{"compound": "ZrNi₄Zn", "space_group": "F4̄3m, cubic", "system": "neutral Zr_Zn defect, 24-atom cell", "method": "DFT (PBEsol)", "average outward relaxation of the first-neighbor shell around the defect [angstrom]": 0.021, "maximum host-atom displacement Δr_max [angstrom]": 0.107}
{"compound": "TaNbN2", "space_group": "Imm2", "system": "neutral Ta vacancy, 36-atom cell", "method": "DFT (PBEsol)", "average outward relaxation of the first-neighbor shell around the defect [angstrom]": 0.109, "maximum host-atom displacement Δr_max [angstrom]": 0.112}
{"compound": "ordered GaTe₀.₂₅Se₀.₅S₀.₂₅", "space_group": "P3m1, trigonal", "system": "neutral V_Ga defect (site 3 of 4), 32-atom cell", "method": "PBE+D3(BJ)", "average outward relaxation of the first-neighbor shell around the defect [angstrom]": -0.223, "maximum host-atom displacement Δr_max [angstrom]": 1.567}
{"compound": "TiS3", "space_group": "P21/m", "system": "neutral Ti vacancy, under -1% of biaxial strain in the (001) plane, 32-atom cell", "method": "PBE+D3(BJ)", "average outward relaxation of the first-neighbor shell around the defect [angstrom]": -0.017, "maximum host-atom displacement Δr_max [angstrom]": 0.230}
{"compound": "ZrWS₃Se", "space_group": "P3m1, trigonal", "system": "neutral V_W defect, 24-atom cell", "method": "rev-vdW-DF2", "average outward relaxation of the first-neighbor shell around the defect [angstrom]": 0.103, "maximum host-atom displacement Δr_max [angstrom]": 0.212}
{"compound": "InAlBN₃", "space_group": "Cm, monoclinic", "system": "neutral B_Al defect (site 2 of 2), 36-atom cell", "method": "DFT (PBEsol)", "average outward relaxation of the first-neighbor shell around the defect [angstrom]": -0.102, "maximum host-atom displacement Δr_max [angstrom]": 0.286}
{"compound": "ilmenite lithium metaniobate", "system": "neutral Nb_Li defect, 40-atom cell", "method": "DFT (PBEsol)", "average outward relaxation of the first-neighbor shell around the defect [angstrom]": -0.089, "maximum host-atom displacement Δr_max [angstrom]": 0.229}
{"compound": "ScGa₂AlO₆", "space_group": "Cm, monoclinic", "system": "neutral Sc_Ga defect (site 2 of 2), 30-atom cell", "method": "DFT (PBEsol)", "average outward relaxation of the first-neighbor shell around the defect [angstrom]": 0.058, "maximum host-atom displacement Δr_max [angstrom]": 0.171}
{"compound": "In6P5Sb", "space_group": "P1", "system": "neutral In vacancy (site 6 of 6), 36-atom cell", "method": "DFT (PBEsol)", "average outward relaxation of the first-neighbor shell around the defect [angstrom]": -0.293, "maximum host-atom displacement Δr_max [angstrom]": 0.344}
{"compound": "niobium iron antimonide", "space_group": "F4̄3m, cubic", "system": "neutral V_Fe defect, 24-atom cell", "method": "DFT (PBEsol)", "average outward relaxation of the first-neighbor shell around the defect [angstrom]": -0.050, "maximum host-atom displacement Δr_max [angstrom]": 0.093}
{"compound": "aluminum orthoarsenate", "space_group": "I4̄, tetragonal", "system": "neutral V_O defect, 30-atom cell", "method": "DFT (PBEsol)", "average outward relaxation of the first-neighbor shell around the defect [angstrom]": -0.246, "maximum host-atom displacement Δr_max [angstrom]": 0.546}
{"compound": "ordered CdSnAs₀.₅P₁.₅", "space_group": "C2, monoclinic", "system": "neutral V_As defect, 32-atom cell", "method": "DFT (r2SCAN)", "average outward relaxation of the first-neighbor shell around the defect [angstrom]": 0.003, "maximum host-atom displacement Δr_max [angstrom]": 0.367}
{"compound": "Ta3SbO10", "space_group": "Pm", "system": "neutral O vacancy (site 8 of 10), 28-atom cell", "method": "DFT (PBEsol)", "average outward relaxation of the first-neighbor shell around the defect [angstrom]": -0.026, "maximum host-atom displacement Δr_max [angstrom]": 0.616}
{"compound": "cubic strontium hafnium oxide", "space_group": "Pm3̄m, cubic", "system": "neutral V_Hf defect, 40-atom cell", "method": "DFT (PBE)", "average outward relaxation of the first-neighbor shell around the defect [angstrom]": 0.056, "maximum host-atom displacement Δr_max [angstrom]": 0.259}
{"compound": "Bi₂Se₃O₁₀", "space_group": "C2/c, monoclinic", "system": "neutral V_Se defect (4-fold site), 30-atom cell", "method": "DFT (PBE)", "average outward relaxation of the first-neighbor shell around the defect [angstrom]": -0.690, "maximum host-atom displacement Δr_max [angstrom]": 1.645}
{"compound": "ordered AlP₀.₇₅As₀.₂₅", "space_group": "Pm, monoclinic", "system": "neutral V_P defect (site 1 of 3), 32-atom cell", "method": "DFT (r2SCAN)", "average outward relaxation of the first-neighbor shell around the defect [angstrom]": -0.188, "maximum host-atom displacement Δr_max [angstrom]": 0.320}
{"compound": "LiAgTa₂Te₆", "space_group": "C2/m, monoclinic", "system": "neutral V_Te defect (next to 2 Ag, 3 Ta and 7 Te), 30-atom cell", "method": "DFT (PBEsol)", "average outward relaxation of the first-neighbor shell around the defect [angstrom]": -0.290, "maximum host-atom displacement Δr_max [angstrom]": 1.374}
{"compound": "ordered In₀.₇₅Ga₀.₂₅Te₀.₅Se₀.₅", "space_group": "P3m1, trigonal", "system": "neutral In_Te defect (next to 3 Ga), 32-atom cell", "method": "PBE+D3(BJ)", "average outward relaxation of the first-neighbor shell around the defect [angstrom]": -0.110, "maximum host-atom displacement Δr_max [angstrom]": 0.189}
{"compound": "ordered PbS₀.₂₅Se₀.₂₅Te₀.₅", "space_group": "Pmm2, orthorhombic", "system": "neutral V_Pb defect (site 3 of 4), 32-atom cell", "method": "DFT (r2SCAN)", "average outward relaxation of the first-neighbor shell around the defect [angstrom]": -0.008, "maximum host-atom displacement Δr_max [angstrom]": 0.136}
{"compound": "Mg2SnGeO6", "space_group": "R3", "system": "neutral Mg-on-Ge antisite, 40-atom cell", "method": "DFT (PBEsol)", "average outward relaxation of the first-neighbor shell around the defect [angstrom]": 0.132, "maximum host-atom displacement Δr_max [angstrom]": 0.152}
{"compound": "MnS", "space_group": "R-3m", "system": "neutral S vacancy, 28-atom cell", "method": "DFT (PBEsol)", "average outward relaxation of the first-neighbor shell around the defect [angstrom]": -0.281, "maximum host-atom displacement Δr_max [angstrom]": 0.757}
{"compound": "LiTi2O4", "space_group": "I41/amd", "system": "neutral Li vacancy, 28-atom cell", "method": "DFT (PBEsol)", "average outward relaxation of the first-neighbor shell around the defect [angstrom]": 0.049, "maximum host-atom displacement Δr_max [angstrom]": 0.050}
{"compound": "ordered WSe₁.₇₅Te₀.₂₅", "space_group": "P3m1, trigonal", "system": "neutral V_Se defect (site 2 of 7), 36-atom cell", "method": "PBE+D3(BJ)", "average outward relaxation of the first-neighbor shell around the defect [angstrom]": -0.120, "maximum host-atom displacement Δr_max [angstrom]": 0.138}
{"compound": "ordered Hf₁.₅Ti₀.₅CN", "space_group": "R3m, rhombohedral", "system": "neutral V_Hf defect (site 1 of 3), 32-atom cell", "method": "DFT (r2SCAN)", "average outward relaxation of the first-neighbor shell around the defect [angstrom]": 0.101, "maximum host-atom displacement Δr_max [angstrom]": 0.126}